| compound | case | theory | remark | result |
|---|---|---|---|---|
| InGaZnO4 in the amorphous phase | O atom (bonded to 2 In and 1 Ga; 3.40 Å from the defect) at an O vacancy holding one H (charge +1; as H on metal; the missing O was bonded to 1 In and 2 Ga; nearest metals Ga at 1.9 Å, Ga at 2.1 Å, In at 2.3 Å, Zn at 2.8 Å and Zn at 3.1 Å) | r²SCAN | such values missed their lab check; a learned potential made the glass; includes a lasting rearrangement of the glass | ¹⁷O quadrupolar coupling constant C_Q 4.35 MHz; quadrupolar asymmetry 0.57 |
| a-InGaZnO (In:Ga:Zn = 4:2:3) | O atom (bonded to 2 In and 2 Zn; 3.82 Å from the defect) at interstitial H (charge +1; as a hydroxyl; nearest metals Zn at 2.4 Å, In at 2.5 Å, Zn at 2.5 Å, In at 2.6 Å and In at 2.6 Å) | HSE06 on r2SCAN geometries | such values missed their lab check; a learned potential made the glass | ¹⁷O quadrupolar coupling constant C_Q 2.42 MHz |